According to DFT (r2SCAN), Pb replacing Ge in hexagonal V5BGe3 (P6_3/mcm, hexagonal) (16.7% Pb-doped) has a density of states within about 0.4 eV of the Fermi level of 0.729 states/eV per atom.
According to r²SCAN+rVV10, the (101) facet of tetragonal Sc5Zn4Al (P4/mmm, tetragonal) (6.5 Å thick layer) has a surface energy of 1.79 J/m2.
At the optB88-vdW level, a neutral H interstitial in In3BN4 (P-43m) (64-atom cell) shows a computed gap between filled and empty levels of 0.000 eV.
At the DFT (r2SCAN) level, Cr substituting for Pd in PdSnF6 (P-31c) (1 in 6) shows a substitution energy of -11.52 eV.
According to DFT (r2SCAN), orthorhombic InSb (Cmcm, orthorhombic) has a lattice constant a of 6.074 Å, a lattice constant b of 6.161 Å and a lattice constant c of 18.42 Å.
According to DFT (PBEsol), monoclinic Sr2Pt2GaAl (C2/c, monoclinic) has a density of states within about 0.4 eV of the Fermi level of 0.579 states/eV per atom.
According to PBEsol+D3(BJ), tetragonal RbKMgH4 (I4mm, tetragonal) has an electron effective mass of 0.45 m_e.
At the hybrid DFT (HSE06) level, P replacing Se in a sheet of Mo2S2SeTe (sublattice concentration 1/6) (remark: doubtful) shows an ionization potential of 5.40 eV.
At the DFT (PBEsol) level, Ni replacing Cu in orthorhombic Rh3CuAl4 (Pmmm, orthorhombic) (sublattice concentration 1/4) shows a substitution energy of -0.72 eV.
According to LC-ωPBE+SOC, triclinic Ga7P2As2Sb3 (P1, triclinic) has a computed widest gap near the Fermi level of 5.080 eV and a computed gap between filled and empty levels of 5.080 eV.
At the rVV10 level, Ti2Ge (I4/mmm) shows a density of states within about 0.4 eV of the Fermi level of 0.961 states/eV per atom.
At the SevenNet-l3i5 (machine-learned potential) level, the (001) facet of monoclinic Au3O4 (P2_1/c, monoclinic) (8.1 Å thick layer) shows a surface energy of 0.69 J/m2.
According to SevenNet-0 (machine-learned potential), monoclinic Co3Si3Ge (Cm, monoclinic) has a bulk modulus of 155 GPa.
At the r²SCAN+SOC level, the (010) facet of monoclinic NaHgSe (C2/m, monoclinic) (10.7 Å thick layer) (remark: doubtful: it includes the strain energy of another functional's geometry) shows a surface energy of 0.23 J/m2.
At the hybrid DFT (HSE06) level, a neutral Zr-on-Ti antisite (site 2 of 3) in Zr5Ti3N8 (P2/m) (32-atom cell, from the pure elements) (remark: doubtful: it includes the strain energy of another functional's geometry) shows a formation energy of -0.19 eV.
According to DFT (r2SCAN), Al replacing Zn (next to 2 Ni and 7 Zn) in orthorhombic NiZn6 (Cmcm, orthorhombic) (sublattice concentration 1/24) has a substitution energy of -0.35 eV.
According to LDA (VWN), tetragonal RhAg8 (I4/mmm, tetragonal) has a computed band gap of 0.00 eV.
At the BLYP level, tetragonal CaRuFeP2 (I-4m2, tetragonal) shows a density of states within about 0.4 eV of the Fermi level of 0.424 states/eV per atom.
According to MACE-MPA-0 (machine-learned potential), hexagonal Y3PtAl3Ge2 (P-62m, hexagonal) has a shear modulus (Hill average) of 44.94 GPa, a Young's modulus (Hill average) of 114.5 GPa, an elastic constant C11 of 116.9 GPa, an elastic constant C12 of 59.20 GPa, an elastic constant C13 of 59.51 GPa and an elastic constant C33 of 182.4 GPa.
According to rVV10, a neutral S-site vacancy (next to 1 Sn and 2 Ta) in monoclinic TaSn2S4Se2 (C2/m, monoclinic) (vs. pure elements, 27 atoms/cell) has a formation energy of 1.80 eV.
According to rev-vdW-DF2, a two-dimensional structure of trigonal HgBr2 (P-3m1, trigonal) (N = 3 layers) has an ionization potential of 7.07 eV.
At the MS0 level, a neutral O-site vacancy (site 2 of 2) in monoclinic LiRuO3 (C2/m, monoclinic) (30 atoms per supercell) shows a density of states within about 0.4 eV of the Fermi level of 0.448 states/eV per atom.
At the GAM level, tetragonal LaTa2Ir2 (I4/mmm, tetragonal) shows a density of states within about 0.4 eV of the Fermi level of 0.703 states/eV per atom.
According to r²SCAN+D3(BJ), orthorhombic Ti2Ir2SiGe (Pmn2_1, orthorhombic) (remark: doubtful: it includes the strain energy of another functional's geometry) has a formation energy of -0.95 eV/atom.
According to DFT-LDA, neutral antisite Sc on the Y sublattice in rhombohedral YSc2Pd4In (R-3m, rhombohedral) (vs. pure elements, 32 atoms/cell) (remark: doubtful: it includes the strain energy of another functional's geometry) has a formation energy of 0.00 eV.
At the r²SCAN+D3(BJ) level, Sb replacing S (site 3 of 3) in trigonal ZrPtS3Se (P3m1, trigonal) (sublattice concentration 1/12) shows a lattice constant a of 3.655 Å, a lattice constant c of 11.04 Å, a mean distance from the doped site to its 3 nearest neighbours of 2.936 Å and a change in volume per atom of -0.668 %.
According to HSE12, Ti substituting for Rh (12-fold site) in Rh2Al5 (P63/mmc) (1 in 8) has a density of states within about 0.4 eV of the Fermi level of 0.226 states/eV per atom.
At the DFT (PBEsol) level, the (001) facet of monoclinic Ti2TaW2Mo4 (C2/m, monoclinic) (20.1 Å thick layer) shows a surface energy of 2.79 J/m2.
According to DFT (r2SCAN), Ti substituting for Ga in Ga2Te3 (I41md) (1 in 12) has a net spin moment of the cell of 1 μB and a largest spin moment on one atom of 0.937 μB.
According to hybrid DFT (HSE06), the (0001) facet of hexagonal MoPt3Ni3 (P6_3/m, hexagonal) (10.7 Å thick layer) has a computed band gap of 0.00 eV.
According to DFT (PBEsol), the (110) surface of TiCoNiCu (P4mm) (4.2 Å film) has a surface energy of 2.04 J/m2.
According to DFT (r2SCAN), tetragonal Sr4AgPtPd6Al8 (I-42m, tetragonal) has a density of states within about 0.4 eV of the Fermi level of 0.472 states/eV per atom and an energy of mixing from Sr2PtPd3Al4 and Sr2AgPd3Al4 in the P-4m2 structure of -0.616 meV/atom.